DFT results

Formula	Symmetry	System	Method	Remark	Result
ordered Mo0.5W0.5C	P-1	-	optB86b-vdW	-	electronic density of states near the Fermi level (within about 0.4 eV) 0.456 states/eV per atom
ScIrRhAl	I-4m2	-	r2SCAN+SOC	-	electronic density of states near the Fermi level (within about 0.4 eV) 0.196 states/eV per atom
V3AlC2	P63/mmc	-	r2SCAN+rVV10	-	electronic density of states near the Fermi level (within about 0.4 eV) 0.474 states/eV per atom
HfTi2C3	P-3m1	at 5 GPa	HSE06 hybrid DFT	-	electronic density of states near the Fermi level (within about 0.4 eV) 0.079 states/eV per atom
Ni3PtSi8	Pm-3m	-	HSE06 hybrid DFT	-	electronic density of states near the Fermi level (within about 0.4 eV) 0.192 states/eV per atom; ΔE_mix vs. Fm-3m NiSi2 and Fm-3m PtSi2 21.26 meV/atom
CoSi2	I4/mcm	-	AM05	-	electronic density of states near the Fermi level (within about 0.4 eV) 0.360 states/eV per atom
Y2Co2In	Immm	-	WC	-	electronic density of states near the Fermi level (within about 0.4 eV) 0.961 states/eV per atom; spin polarisation of the electronic states near the Fermi level -8.37 %; maximum spin magnetic moment on a single atom 0.359 μ_B
Mg2LaZn2	Fmmm	-	r2SCAN-L	-	electronic density of states near the Fermi level (within about 0.4 eV) 0.777 states/eV per atom
Ni2PdCu3P6	R-3	-	mBEEF	-	electronic density of states near the Fermi level (within about 0.4 eV) 0.311 states/eV per atom
Ag3Cd2BiO6	C2/m	-	mBEEF	-	electronic density of states near the Fermi level (within about 0.4 eV) 0.200 states/eV per atom
Nb4Au	I4/m	-	r2SCAN+SOC	-	electronic density of states near the Fermi level (within about 0.4 eV) 0.929 states/eV per atom
TiGe	P21/m	-	DFT-LDA	-	electronic density of states near the Fermi level (within about 0.4 eV) 0.497 states/eV per atom
ZrTiClF5	I4mm	-	SOGGA	not the ground state	electronic density of states near the Fermi level (within about 0.4 eV) 0.435 states/eV per atom; spin polarisation of the electronic states near the Fermi level 94.44 %; maximum spin magnetic moment on a single atom 1.458 μ_B
TiSn3Se8	P2/m	+3.6% uniaxial strain along [100], other dimensions held	HSEsol	-	electronic density of states near the Fermi level (within about 0.4 eV) 0.164 states/eV per atom
CaAg2La	Immm	-	DFT (PBEsol)	-	electronic density of states near the Fermi level (within about 0.4 eV) 0.715 states/eV per atom; maximum zone-centre phonon frequency ω_max of the modelled cell 169.1 1/cm
ordered WVS0.5Se3.5	P3m1	using the W2Mo2SSe7 cell parameters	HSE06 hybrid DFT	-	electronic density of states near the Fermi level (within about 0.4 eV) 0.075 states/eV per atom; spin polarisation of the electronic states near the Fermi level 28.80 %; maximum spin magnetic moment on a single atom 1.230 μ_B